Simulation summary

Zr6TiBi2 (space group P-62m, No. 189) by r2SCAN -> width of hyperbolic range 0.00 eV, mean interband ε2 from 800 to 2500 nm 43
Mg7Zn2Ga2 (space group C2/m) by r2SCAN -> width of hyperbolic range 0.00 eV, mean interband ε2 from 800 to 2500 nm 79
SrZn4 (space group Cmcm, No. 63) by r2SCAN -> width of hyperbolic range 0.00 eV, mean interband ε2 from 800 to 2500 nm 37
Rh2Bi3 (space group P63/mmc) by r2SCAN -> width of hyperbolic range 0.00 eV, mean interband ε2 from 800 to 2500 nm 48
PdGa2Al8 (space group C2/m, No. 12) by r2SCAN -> width of hyperbolic range 0.00 eV, mean interband ε2 from 800 to 2500 nm 95
Hf2ZrSi (space group Cmcm, No. 63) by r2SCAN -> width of hyperbolic range 0.00 eV, mean interband ε2 from 800 to 2500 nm 29
BaPd4BiAs2 (space group P4/mmm) by r2SCAN -> width of hyperbolic range 0.24 eV, mean interband ε2 from 800 to 2500 nm 26
Ba2CaPd2 (space group Immm, No. 71) by r2SCAN -> width of hyperbolic range 0.00 eV, mean interband ε2 from 800 to 2500 nm 21
MgHf2Zr6 (space group P-6m2, No. 187) by r2SCAN -> width of hyperbolic range 0.00 eV, mean interband ε2 from 800 to 2500 nm 49
BaPd4In6 (space group I-42m, No. 121) by r2SCAN -> width of hyperbolic range 0.00 eV, mean interband ε2 from 800 to 2500 nm 30
Sr2Pt3Sn (space group R-3m, No. 166) by r2SCAN -> width of hyperbolic range 0.00 eV, mean interband ε2 from 800 to 2500 nm 38
Ni5Cu6Zn (space group Cmmm) by r2SCAN -> width of hyperbolic range 0.00 eV, mean interband ε2 from 800 to 2500 nm 48